| formula | system | theory | remark | E_pass with Cl2 and O2 molecules, EF at midgap of Si0.75Ge0.25, negative means exothermic [eV] |
|---|---|---|---|---|
| O dangling bond (backed by one Si) with Cl in place of the O near the interface of SiO2 on Si0.75Ge0.25(001) strained to Si | 5.4 Å into the amorphous SiO2 from interface 1 | HISS | one site in one model; not checked against measurements | -0.36 |